Simulation summary

formula, functional, shortest Ti–N bond length between adsorbate and surface [Å], nearest-neighbour distance from adsorbate Ti to surface Ti [Å], shortest C–Ti bond length between adsorbate and surface [Å], longest intra-adsorbate Ti-C bond length [Å], longest C–C bond in the adsorbed species [Å]
Ti(cyclo[CCHCHCHCHCH])(C6H6) adsorbed on N/Ti-terminated TiN(100), rev-vdW-DF2, 2.01, 2.87, 2.41, 2.37, 1.46